Simulation summary

Zr4Ni (space group I4/mmm)
functional: r2SCAN
volume: 20.4 Å³/atom